Calculated properties

gaseous VCl2, name: vanadium dichloride / binary-encounter-Bethe (BEB) theory on G0W0 levels//ωB97X-D3(BJ) (remark: not checked against measurements) / electron-impact total ionization cross section (TICS) at 70 eV 10.6 Å² / electron-impact total ionization cross section (TICS) at 100 eV 10.3 Å² / electron-impact total ionization cross section (TICS) at 200 eV 8.17 Å² / electron-impact total ionization cross section (TICS) at 500 eV 4.83 Å² / electron-impact total ionization cross section (TICS) at 1000 eV 2.94 Å²
amorphous oxide of In and Ga in the atomic ratio 1:5, O atom (bonded to 3 Ga; 3.68 Å from the defect) at interstitial H (charge -1; as a hydroxyl; nearest metals Ga at 2.3 Å, Ga at 2.6 Å, In at 2.7 Å, Ga at 2.8 Å and Ga at 3.1 Å) / r2SCAN (remark: not checked against measurements; a learned potential made the glass; metals trap two of the electrons, and in HSE06 such forms are almost never as stable as charge +1; without the cell's charged background, about 0.2 eV higher per unit of positive charge; with the core hole its sign may differ) / initial-state contribution to the O 1s binding energy shift from the average over O atoms in the defect-free film -0.02 eV / initial-state ΔBE(O 1s) vs. the same atom without the defect -0.08 eV
wurtzite AlN, Hf-on-Al substitution, charge -1, spin 1, about Cs symmetry, nucleus: Al with 4 N at 1.87 to 1.91 Å, 5.35 Å from the atom with the most spin, mean of 2 alike / HSE06 (remark: the ground state is unsure; the isotropic part lacks core polarization) / ²⁷Al Fermi contact coupling A_iso 11.5 MHz / b(²⁷Al) = (A∥ − A_iso)/2 0.56 MHz
TiAl₃ [I4/mmm], one Ar atom captured by the Ti monovacancy, Ar adjacent to 12 Al, incl. Ti vacancy formation, μ_Ar from Ar(g), μ_Ti from pure Ti / r2SCAN (remark: not checked against measurements) / E_sol (no ZPE) 7.75 eV / ZPE-corrected solution energy 7.78 eV
ferroelectric orthorhombic HfO₂, interstitial O, total magnetization (μB): 0 for q = +2, 1 for q = +1, metastable minimum for q = +1 / r2SCAN (remark: one charge is never the lowest (negative U); this method missed its lab check) / (+2/+1) double donor level above the valence band 1.05 eV / (+2/+1) double donor level below the conduction band 3.89 eV
surface reaction CH₃C(O)₂CHC(CH₂)O* + O* ⟶ CH₃C(O)₂CHC(CH)O* + OH* on the Ir(100) slab / r2SCAN+rVV10//rev-vdW-DF2 (remark: the same calculation in rev-vdW-DF2 missed its lab check) / reaction barrier referenced to the separately adsorbed reactants 1.31 eV
amorphous SiOCN network in which 11% of the atoms are hydrogen (simulation cell Si₄₀O₄₀N₁₈C₁₀H₁₄), reaction Si-N + HBr → Si-Br + H-N of one molecule with one Si-N bond, minimum over the sampled bonds of this type / r2SCAN on r2SCAN+rVV10 geometries (remark: barely checked against measurements; the glass is a bond-switching model; probably about 0.2 eV too low, to judge by coupled cluster on molecules; the attacked bond doesn't fully break) / TS energy (relative to the isolated molecule and bare glass) 0.38 eV
MoO₂F₂* → MoOF₂* + O* on Mo(110) precovered with 10.7 CO/nm², slab area 1.12 × 10⁻¹⁴ cm² per cell / harmonic transition-state theory on r2SCAN+rVV10//rev-vdW-DF2 (remark: the same calculation in rev-vdW-DF2 missed its lab check on clean surfaces' barriers; the layer rearranges into a higher form than its reference, and a lower one may exist; may be too fast, as any rise to the separated fragments isn't counted) / log10(kf/s⁻¹) at 200 °C -1.3 / log10(kf/s⁻¹) at 300 °C 1.0 / log10(kf/s⁻¹) at 400 °C 2.7
ordered Mg₀.₅Zn₀.₅O [Pmc2₁], P-on-O substitution, ordered alloy, Wyckoff position 2a, neighbors: 2 Mg + 2 Zn, mean distance 1.98 Å / r2SCAN (remark: the spin is unsure) / N_unpaired (q = +7) 0.0 / N_unpaired (q = +5) 0.0 / N_unpaired (q = +3) 0.0 / N_unpaired (q = 0) 1 / N_unpaired (q = -1) 0.0 / P local moment for q = 0 (PAW sphere) 0.33 μ_B
a-Si₃N₄ with F and NH (rearranged structure), one impact of a neutral 50 eV Ar atom, incident at 75° from the normal, on a line that passes 1.95 Å from F 0.4 Å below the top and 1.99 Å from H 0.7 Å above the top, slab at 0 K, depths below the host's highest atom, negative above it / r2SCAN molecular dynamics (remark: one trajectory, not a mean; a learned potential made the glass) / distance from the projectile to the nearest atom at 0.8 fs 3.09 Å / distance from the projectile to the nearest atom at 5 fs 2.80 Å / distance from the projectile to the nearest atom at 9.2 fs 2.65 Å / distance from the projectile to the nearest atom at 13.4 fs 2.67 Å / distance from the projectile to the nearest atom at 17.6 fs 2.84 Å / distance from the projectile to the nearest atom at 21.8 fs 3.13 Å
2H-WSe₂ (space group P63/mmc) with Br replacing 1% of the Se atoms (3.2×10²⁰ cm⁻³), ordered uncharged dopants in a bulk layered crystal, r2SCAN+rVV10-optimized lattice of the undoped material, spin-orbit effects ignored / LAK on r2SCAN+rVV10 geometries (remark: the same calculation in HSE06 missed its lab check) / electron effective mass from the plasma frequency 0.647 m0 / unscreened plasma energy ħω_p 0.829 eV
non-crystalline In–Ga–Zn oxide with [In]:[Ga]:[Zn] = 4:1:1, In atom (bonded to 6 O at 2.10 to 2.40 Å), defect-free quenched configuration #5 / HSE06 on r2SCAN geometries (remark: such values missed their lab check, which had only other elements; a learned potential made the glass) / ¹¹⁵In quadrupolar coupling constant C_Q -118 MHz
Sc-doped m-Hf₀.₂₅Zr₀.₇₅O₂ (P21/c), 12.5 cat% Sc, with 3.12% compensating O vacancies, unstressed, disorder represented by a single Zr₂₁Hf₇Sc₄O₆₂ quasirandom cell / LDA / mean strain-clamped static permittivity, electronic plus ionic 18.2 / lowest principal low-frequency permittivity at constant strain, electronic plus ionic 15.6 / intermediate principal clamped static permittivity ε^S 19.0 / highest principal component of the static clamped-strain permittivity 20.0
fluorinated wz-ZnO(101̄0), 11.9 F nm⁻², ligand transfer F* + SiI(CH3)3 → I* + SiF(CH3)3, which hands I to a top Zn atom (originally bonded to 4 F and 1 O), periodic surface cell, 1.34 nm² in area / r2SCAN+rVV10 (remark: the surface is metastable, as it has a lower form) / equilibrium length of the newly formed I-Zn bond in the optimized product structure 2.61 Å
zinc blende GaAs, Ag-on-Ga substitution, -1 charge state, S = 1/2, symmetry close to C1 / DD-PBE0 on HSE06 geometries (remark: sensitive to the k-mesh) / spin population summed over all Ag atoms 0.12 electrons / spin population summed over all As atoms 0.75 electrons / spin population summed over all Ga atoms 0.13 electrons
baddeleyite (ZrO₂), La-on-Zr substitution, total magnetic moment 1 μB for q = 0 and 0 μB for q = -1 / HSE06 (remark: the same atoms are lower as another defect; such barriers missed their lab check, and real ones can be far lower) / classical electron trapping barrier from configuration-coordinate potential energy curves, defect charge 0 before capture 1.10 eV
cleavage of the Si–Br bond in the Si(SiH₃)₃–Br cluster model of halogen-etched silicon by HF₂⁻ in aqueous solution, +1 explicit H2O, [etchant] = 1 M, associative route / LC-ωPBE-D3(BJ)/SMD//B3LYP-D4 (remark: this method missed its lab check; rough, as its top isn't a saddle; with so few waters the barrier may be far off) / largest free energy barrier at 25 °C measured from the reactants or any preceding minimum 35.3 kJ mol⁻¹ / lg(k/s⁻¹) per bond from Eyring theory at 25 °C and c(etchant) = 1 mol/L 6.6
alpha-quartz SiO2 [P3221], Zr on Si's site next to a vacancy of O, net spin 0 μB at charge 0 and 1 μB at charge -1 / DD-r2SCAN (remark: from an extrapolated curve; such barriers missed their lab check, and real ones can be far lower) / classical electron trapping barrier from configuration-coordinate potential energy curves, defect charge 0 before capture 0.25 eV
single Cr atom on freestanding 1H-MoSe₂ monolayer with two adjacent Se column vacancies (four Se atoms missing), transition-state structure for through-plane migration across the sheet / r2SCAN+rVV10 / distance from the sheet's mid-plane 0.00 Å / total spin moment M_tot 2 μ_B / shortest Cr–Se interatomic distance 2.76 Å
amorphous La2O3, reaction La-O + HBr → La-Br + H-O of one molecule with one La-O bond, at one 2.53 Å bond picked for a low transition state, with the attacked La bonded to 6 O, and the leaving O to 4 La at angles of 98°, 106° and 139° to the bond / r2SCAN+rVV10 (remark: a learned potential made the glass; other bonds change too; the molecule falls apart with no barrier; the attacked bond doesn't fully break; includes a lasting rearrangement of the glass) / ZPVE contribution to the reaction energy ΔEr (w.r.t. the gas-phase reactant and guest-free glass) 0.16 eV
zinc blende GaP, As-on-Ga substitution, total magnetic moment 1 μB for q = +1 and 0 μB for q = 0 / HSE06 (remark: such values missed their lab check) / PL FWHM (0 K, electron capture, initial charge +1) 0.18 eV / emission linewidth at 0 K for hole capture by the 0 charge state 0.17 eV
bare Ru(0001) surface, band of the symmetric Ru-B stretch of B bonded to three Ru (one mode per cell) at the reacting site after the step BH3 → BH2* + H*, computational cell 1.0 nm² in area / PBEsol (remark: the product may have lower forms) / average length of the bonds undergoing the stretching vibration 2.071 Å
sapphire (Al₂O₃), defect pair of a Ga-on-Al substitution and a Si-on-Al substitution, charge -1, atom: Si with 6 O at 1.79 to 1.86 Å, part of the defect / r2SCAN / ground-state Bader charge of Si 3.24 e
NiO(100) at zero adsorbate coverage, reaction NiCl2(NH3)* + 2 H* (on O) → Ni vacancy holding 2 H + NiCl2(NH3)(g) at a top Ni atom (originally bonded to 5 O), periodic surface cell, 1.38 nm² in area / HSE06-D3(BJ)//r2SCAN+rVV10 (remark: not checked against measurements) / desorption energy of the etching product 2.97 eV